MgB2H6 (space group P1)
functional: HSE06
calculated band gap: 6.55 eV

C13H22O4 (space group P-1)
functional: r2SCAN+rVV10
hole mass 9° off the a-axis: 8.4 m0
effective mass of holes in the [111] direction: 15 m0

BaPdO3 (space group P63mc)
functional: r2SCAN shifted to the HSE06 gap
refractive index perpendicular to the c axis at 589 nm: 2.30
n (E ∥ c, λ = 589 nm): 2.62

SrPt (space group Pnma)
functional: r²SCAN
shortest Pt–Pt bond length: 2.75 Å
NN Sr–Pt separation: 3.17 Å

K2LiGaBi2 (space group Ibam)
functional: r2SCAN+rVV10
electron effective mass for density of states calculations: 0.86 m0
N_C (300 K): 2e+19 cm⁻³
splitting between the lowest and second-lowest conduction bands: 1.08 eV
hole effective mass: 0.53 m0
DOS effective mass m*_DOS (holes): 1.1 m0
N_V (300 K): 3e+19 cm⁻³

Y3TiNi8 (space group R3m)
functional: r²SCAN
average Y Bader charge: 1.49 e
average Ti Bader charge: 1.26 e
average Ni Bader charge: -0.72 e

Si2H6Se (space group P43212)
functional: r2SCAN+rVV10
average Si Bader charge: 2.65 e
average H Bader charge: -0.68 e
average Se Bader charge: -1.23 e

Ca2Zn5Si3 (space group P4mm)
functional: r²SCAN
average interband ε₂ between 800 and 2500 nm: 16

RhPt4Zn5 (space group P4/mmm)
functional: r²SCAN
reflectance at 450 nm: 48 %
reflectance at 550 nm: 57 %
reflectance at 633 nm: 60 %
reflectance at 650 nm: 61 %

RuSe2 (space group Pnnm)
functional: r²SCAN
elastic stiffness constant C44: 65.3 GPa
elastic stiffness constant C55: 109 GPa
elastic stiffness constant C66: 112 GPa

AuBe5-type ZrNi5 (space group F-43m)
functional: r²SCAN
d(log moment)/d(log volume): 1.83
modulus of hydrostatic compression: 197 GPa

TlNpPuO6 (space group C2/m), neptunium-237 Mössbauer spectra
functional: r²SCAN
average isomer shift relative to NpAl2: -58 mm/s

SrMgZn10 (space group Pmmm)
functional: r²SCAN
reflectance trough wavelength: 610 nm
reflectance R(λ_dip): 66 %

Sr3Ca2Au (space group Immm)
functional: r²SCAN
unscreened intraband plasma energy: 3.09 eV
lowest principal unscreened plasma frequency: 2.87 eV
lowest bulk plasmon energy: 3.90 eV
width of the transparency window above the plasmon: 0.00 eV
plasmonic quality factor −ε_1/ε_2 at 633 nm: 1.7
absorptance averaged over the solar spectrum in the opaque limit: 29 %

VCo (space group Pm-3m)
functional: r²SCAN
NN V–Co separation: 2.50 Å

CeAuO (space group P4/nmm)
functional: r²SCAN
electronic density of states N(E_F) with SO coupling: 0.66 per eV per atom